* C atom adsorbed on the Si-terminated (112) surface of tetragonal MoSi<sub>2</sub>: r2SCAN+rVV10//rev-vdW-DF2 (remark: the same calculation in rev-vdW-DF2 missed its lab check; the surface itself rearranges) formation energy (reference species: CH<sub>4</sub>(g), H<sub>2</sub>(g)) 2.50 eV
* second transition state of Si-N bond breaking during aqueous etching of SiCN with HF (modeled by the Si(OH)<sub>3</sub>-NHSi(CH<sub>3</sub>)<sub>3</sub> cluster), 3 further explicit waters, etchant at 1 mol/L, associative path; at this point: Si-N breaks: B3LYP-D4/C-PCM Si–N_LG distance (LG: leaving group) 2.675 Å, imaginary frequency magnitude 84 cm⁻¹